First-principles data

When monoclinic CoPtNi₂Si₄ (space group P2₁/m) is calculated with PBEsol, the separation of the closest pair of atoms is 2.259 Å.